DFT results

[hybrid DFT (HSE06)] antiferroelectric KCN (0 0 1) surface, 21.1-Å-thick slab: surface energy = 0.30 J/m2